First-principles data

compound; symmetry; system; functional; result
VNa3O4; I-42m; Mo_V, 1 of 4 replaced; r²SCAN; substitution energy E_sub 2.99 eV
(001) m-ZrO2 surface; -; d_slab = 7.8 Å; GGA-PBEsol; "⟨dNN⟩ 1.987 Å; slab thickness between the outermost nuclei 7.174 Å; minimum interatomic distance 1.959 Å"
(100) CoP2 surface; P2_1/c; d_slab = 10.1 Å; GGA-PBE; "⟨dNN⟩ 2.183 Å; slab thickness between the outermost nuclei 8.147 Å; minimum interatomic distance 2.151 Å"
TaTiSi2; P-6m2; Va_Ta×, relative to the pure elements, supercell of 36 atoms; PET-MAD-S 1.6 (machine-learned potential); formation energy E_f 2.27 eV
Rh3Hf; Pm-3m; Mo_Hf, 1 of 8 replaced; GGA-PBEsol; density of electronic states g(E) within roughly 0.4 eV on either side of the Fermi level 0.834 states/eV per atom
(010) VNb5N3 surface; Cm; d_slab = 4.6 Å; GGA-PBE; "⟨dNN⟩ 2.021 Å; slab thickness between the outermost nuclei 2.937 Å; minimum interatomic distance 1.984 Å"
Li2AgBr3; C2/m; -; PBE+D3; calculated band gap 2.43 eV
CoCu; P-6m2; (11-20) surface, 4.9 Å film; GGA-PBEsol; WF 4.52 eV